Calculated properties

| compound | symmetry | theory | cell volume per atom [A^3/atom] |
|---|---|---|---|
| thallium scandium zirconium sulfide (TlScZrS4) | C2/m, #12 | r2SCAN+rVV10 | 23.6 |